When MoWN4 (space group P-6m2) (+2% biaxial strain in the (11-20) plane) is calculated with CHGNet 0.3.0 (machine-learned potential), the atomic volume is 10 Å^3/atom.
We ran DFT-HSE06 on VBSe (space group R-3m, #166) (remark: doubtful: it includes the strain energy of another functional's geometry) and found that its E_form is -0.8 eV per atom.
We ran DFT-r2SCAN on Ti2Co2Cu2InAl (space group P-4m2) and found that its E_form is -0.3 eV per atom.
When Ti2PtNiGe2 (space group R3m, #160) is calculated with DFT-PBEsol, the Debye temperature (elastic) is 386.1 K.
We ran DFT-r2SCAN on V2Ga3 (space group P-1, #2) and found that its calculated energy band gap is 0.0 eV.
When MnFe6 (space group C2/m, #12) (ε_[010] = +2%, uniaxial) is calculated with DFT-PBEsol (remark: not the ground state; doubtful), the atomic volume is 10 Å^3/atom.
When Al4InGaP4As2 (space group Cm) (+4.5% uniaxial strain along [001]) is calculated with MACE-MPA-0 (machine-learned potential), the atomic volume is 23 Å^3/atom.
We ran DFT-PBEsol on Ga2Al4N5P (space group P3m1) and found that its DOS near E_F (about ±0.4 eV) is 0.075 states/eV per atom.
We ran DFT-r2SCAN on HfSnS3Te (space group P3m1) and found that its DOS near E_F (about ±0.2 eV) is 0.223 states/eV per atom.
We ran MACE-MPA-0+D3(BJ) (machine-learned potential) on Li2MgCdAs2 (space group P-4m2, #115) and found that its lowest Γ-point phonon frequency excluding acoustic modes (imaginary reported as negative) is 74.56 cm^-1.
We ran MACE-MPA-0 (machine-learned potential) on Sr3Ga3Ge2TaO14 (space group P321, #150) and found that its lowest Γ-point phonon frequency excluding acoustic modes (imaginary reported as negative) is 51.37 cm^-1.
When Y2ScInN4 (space group Pmm2) is calculated with PET-OMat-S (machine-learned potential), the relative energy vs. Pmmm ordering is -15.24 meV atom⁻¹.
We ran PBEsol+DMFT on NiPtTe10 (space group C2/m, #12) (under biaxial strain of +2% in the (001) plane) and found that its largest screened d-shell local moment in the paramagnetic phase is 0.116 Bohr magnetons, its largest instantaneous d-electron local moment is 1.025 Bohr magnetons and its effective mass enhancement is 1.067.
When Ba4SSe3 (space group R-3m, #166) is calculated with DFT-r2SCAN, the length of lattice vector a is 4.658 Å, the c-axis lattice parameter is 45.66 Å, the calculated density is 4.751 g/cm3 and the avg. NN distance r_NN is 3.286 Å.
We ran DFT (LDA) on Al (remark: doubtful: it includes the strain energy of another functional's geometry) and found that its ΔE (vs. Pm-3n phase) is -78.97 meV atom⁻¹.
When Ca2SbH (space group P4/nmm) is calculated with DFT-HSE06, the length of lattice vector a is 4.609 Å, the c-axis lattice parameter is 8.645 Å, the calculated density is 3.670 g/cm3 and the avg. NN distance r_NN is 2.535 Å.